{"compound": "NiGeSe", "space_group": "P213", "method": "DFT-PBE", "density [g/cm³]": 6.99, "energy above competing phases [meV/atom]": 10, "cohesive energy [eV/atom]": 3.99, "states at Fermi level [per eV per atom]": 0.19}
{"compound": "Bi1 O3 V1", "space_group": "Cc, #9", "method": "PBE+U", "density [g/cm³]": 8.00}
{"compound": "Cd1 F6 Pb2", "space_group": "P-62m, #189", "method": "DFT-r2SCAN", "density [g/cm³]": 8.42, "energy above competing phases [meV/atom]": 27, "cohesive energy [eV/atom]": 3.84}
{"compound": "Cl7 Te1 W1", "space_group": "C2/m, #12", "method": "r²SCAN+rVV10", "density [g/cm³]": 3.95, "energy above competing phases [meV/atom]": 87, "cohesive energy [eV/atom]": 3.13}
{"compound": "Li2 Pb1 Rh1", "space_group": "R-3m, #166", "method": "DFT-r2SCAN", "density [g/cm³]": 8.14, "energy above competing phases [meV/atom]": -13, "cohesive energy [eV/atom]": 3.20, "states at Fermi level [per eV per atom]": 0.36}
{"compound": "NaCdAs", "space_group": "Pnma", "method": "DFT-PBE", "density [g/cm³]": 4.97, "energy above competing phases [meV/atom]": -86, "cohesive energy [eV/atom]": 1.99, "states at Fermi level [per eV per atom]": 0.00}
{"compound": "H5 K2 N1", "space_group": "Cm, #8", "method": "DFT-PBE", "density [g/cm³]": 1.27, "cohesive energy [eV/atom]": 2.55}
{"compound": "As1 Ir1", "space_group": "Pnma, #62", "method": "r²SCAN+rVV10", "density [g/cm³]": 14.00, "energy above competing phases [meV/atom]": 232, "cohesive energy [eV/atom]": 5.51, "states at Fermi level [per eV per atom]": 0.42}
{"compound": "O32 S18 Si17 Sn8", "space_group": "P-3m1, #164", "method": "r²SCAN+rVV10", "density [g/cm³]": 3.15, "cohesive energy [eV/atom]": 5.52}
{"compound": "EuRe2Si2", "space_group": "I4/mmm", "method": "DFT-r2SCAN", "density [g/cm³]": 10.95, "energy above competing phases [meV/atom]": 72, "cohesive energy [eV/atom]": 5.70, "states at Fermi level [per eV per atom]": 0.78}
{"compound": "Ga1 H4 Li1", "space_group": "Imma, #74", "method": "DFT-r2SCAN", "density [g/cm³]": 2.17, "cohesive energy [eV/atom]": 2.42}
{"compound": "Bi2AlS2Cl5", "space_group": "P-1", "method": "r²SCAN+D4", "density [g/cm³]": 4.28, "energy above competing phases [meV/atom]": 16}
{"compound": "B2 Ir5 Ni1 Sc2", "space_group": "P4/mbm, #127", "method": "DFT-r2SCAN", "density [g/cm³]": 14.26, "cohesive energy [eV/atom]": 6.70, "states at Fermi level [per eV per atom]": 0.74}
{"compound": "KBeAs", "space_group": "P63/mmc", "method": "r²SCAN+rVV10", "density [g/cm³]": 3.05, "cohesive energy [eV/atom]": 3.16}
{"compound": "Cd1 Fe1 Mo2 O8", "space_group": "P2, #3", "method": "r²SCAN+U", "density [g/cm³]": 5.71}
{"compound": "PdIBr", "space_group": "P21/c", "method": "r²SCAN+rVV10", "density [g/cm³]": 5.88, "cohesive energy [eV/atom]": 2.77}
{"compound": "Cr1 Mn1 O5 P1", "space_group": "C2/c, #15", "method": "r²SCAN+U", "density [g/cm³]": 4.04, "energy above competing phases [meV/atom]": 33}
{"compound": "hexagonal Ni3In", "method": "DFT-r2SCAN", "density [g/cm³]": 9.52, "energy above competing phases [meV/atom]": 51, "states at Fermi level [per eV per atom]": 0.65}
{"compound": "cubic antiperovskite Ca3AuN", "method": "DFT-r2SCAN", "density [g/cm³]": 4.96, "energy above competing phases [meV/atom]": 32, "cohesive energy [eV/atom]": 3.74, "states at Fermi level [per eV per atom]": 0.49}
{"compound": "orthorhombic SnSe", "space_group": "Pnma, #62", "method": "DFT-r2SCAN", "density [g/cm³]": 5.80, "energy above competing phases [meV/atom]": -94, "cohesive energy [eV/atom]": 3.35, "observed": "density 6.179 g/cm³ (273 K), cohesive energy 619 kJ/mol (heats of formation)"}
{"compound": "Br1 O1 Yb1", "space_group": "Pmmn, #59", "method": "r²SCAN+D4", "density [g/cm³]": 6.49, "observed": "Br1 O1 Yb1 (P4/nmm): density 7.504 g/cm³"}
{"compound": "Pa2RuSi3", "space_group": "P6/mmm", "method": "DFT-r2SCAN", "density [g/cm³]": 9.57, "energy above competing phases [meV/atom]": 5, "cohesive energy [eV/atom]": 6.20, "states at Fermi level [per eV per atom]": 1.06}
{"compound": "Al1 F4 Tl1", "space_group": "C2/c, #15", "method": "DFT-r2SCAN", "density [g/cm³]": 6.25, "energy above competing phases [meV/atom]": -26, "cohesive energy [eV/atom]": 4.79, "observed": "Al1 F4 Tl1 (tetragonal, P4/mmm): density 6.09 g/cm³"}
{"compound": "I6BrCl", "space_group": "P1", "method": "r²SCAN+D4", "density [g/cm³]": 4.43, "energy above competing phases [meV/atom]": 43}
{"compound": "Au2 Li1 Rb1 S2", "space_group": "Cmme, #67", "method": "r²SCAN+rVV10", "density [g/cm³]": 6.62, "energy above competing phases [meV/atom]": 75, "cohesive energy [eV/atom]": 3.46}
{"compound": "O6 Th1 Zr2", "space_group": "C2/c, #15", "method": "DFT-r2SCAN", "density [g/cm³]": 7.42, "energy above competing phases [meV/atom]": 61, "cohesive energy [eV/atom]": 7.65}
{"compound": "Cl3 Cr1 Na1", "space_group": "Cc, #9", "method": "r²SCAN+rVV10", "density [g/cm³]": 2.73, "energy above competing phases [meV/atom]": 30, "cohesive energy [eV/atom]": 3.46}
{"compound": "Lu4Pt7As6", "space_group": "Im-3m", "method": "DFT-r2SCAN", "density [g/cm³]": 13.72, "cohesive energy [eV/atom]": 5.22, "states at Fermi level [per eV per atom]": 0.796}
{"compound": "Al1 H4 Na1", "space_group": "Cmc21, #36", "system": "spin-paired calculation", "method": "DFT-r2SCAN", "density [g/cm³]": 1.46, "cohesive energy [eV/atom]": 2.52, "observed": "Al1 H4 Na1 (phase not stated): density 1.28 g/cm³ (experimental density, tetragonal)"}
{"compound": "(H3O)Br·H2O", "space_group": "P1, #1", "method": "optB86b-vdW", "density [g/cm³]": 2.03, "energy above competing phases [meV/atom]": 17, "observed": "HBr(H2O)2 (solid, P21/c): density 2.11 g/cm³ (258 K)"}
{"compound": "BiAu3Br6", "space_group": "R-3", "method": "r²SCAN+D4", "density [g/cm³]": 7.00, "energy above competing phases [meV/atom]": 29}
{"compound": "Ga8 Np3 Rh3", "space_group": "Imm2, #44", "method": "DFT-r2SCAN", "density [g/cm³]": 10.40, "energy above competing phases [meV/atom]": 14, "cohesive energy [eV/atom]": 4.37, "states at Fermi level [per eV per atom]": 0.47}